Simulation summary

Ga2AlPAs2 (space group Imm2), -1% biaxial strain in the (010) plane
functional: GGA-PBEsol
E_strained − E_unstrained: 2.321 meV atom⁻¹
half-trace of the in-plane stress tensor (compression negative): -1.626 GPa

HfZrO4 (space group P-4m2, No. 115), biaxially strained by +2.4% in the (001) plane
functional: rev-vdW-DF2
E_strained − E_unstrained: 22.03 meV atom⁻¹
half-trace of the in-plane stress tensor (compression negative): 12.62 GPa